Computed values

When Hg2SiTe4 [I-4, No. 82] is calculated with r2SCAN+rVV10, the computed band gap is 0.88 eV.
We ran r²SCAN on CrVO4-type InPO4 [Cmcm] and found that its computed band gap is 3.31 eV. Measurements on it find a band gap of 3.8 eV.
We ran r2SCAN+rVV10 on CdB4N4 [P-6m2, No. 187] and found that its computed band gap is 0.00 eV.
We ran HSE on CaTa2O4 [Pbcm, No. 57] and found that its computed band gap is 2.22 eV.
We ran HSE on ScZr2N3F2 [Cmcm] and found that its computed band gap is 2.67 eV.
We ran HSE on Cu2B2SeS3 [C2, No. 5] and found that its computed band gap is 2.56 eV.
When Cs4Sn2Br3Cl9 [Cmm2, No. 35] is calculated with G0W0 with spin-orbit coupling, the computed band gap is 4.79 eV.
When CsIn5(TeO3)4Br8 [P1, No. 1] is calculated with DD-r2SCANH with spin-orbit coupling, the computed band gap is 5.48 eV.